Calculated properties

According to a mean-field microkinetic model on RPBE//rev-vdW-DF2 (worse than guessing on published processes), thermal-mode ALD of Ti5Si3, step 1 Ti(C6H6)2, step 2 SiH4, on the Ti5Si3(0001) growth surface with both Si and Ti in the terminating layer (doses: 10 Pa for 2 s then 100 Pa for 10 s, with 5 s purges) (remark: this model missed its lab check; growth from the precursor alone may be false; the model has no sink for the precursor's carbon, so any that stays limits growth; no growth of Ti5Si3, with solid SiC favoured; that may be false, as this functional puts deposition too far uphill) has a net areal density of Si atoms added per cycle at 400 °C of 0.00 atoms/nm² and a net areal density of Ti atoms added per cycle at 400 °C of 0.00 atoms/nm².
According to a mean-field microkinetic model on optB88-vdW//rev-vdW-DF2 (worse than guessing on published processes), thermal ALD of TiSi2 on Si-terminated C49-TiSi2(021) (axes a < c < b) from TiCpCl3, then SiH3N(CH3)2 (doses: 10 Pa for 2 s then 100 Pa for 10 s, with 5 s purges) (remark: this model missed its lab check; the model has no sink for the precursor's carbon, so any that stays limits growth; no growth of TiSi2, with solid SiC favoured; that may be false, as this functional puts deposition too far uphill) has a net areal density of Si atoms added per cycle at 300 °C of 0.00 atoms/nm², a net areal density of Ti atoms added per cycle at 300 °C of 0.00 atoms/nm², a net areal density of Si atoms added per cycle at 400 °C of 0.0052 atoms/nm² and a net areal density of Ti atoms added per cycle at 400 °C of 0.00 atoms/nm².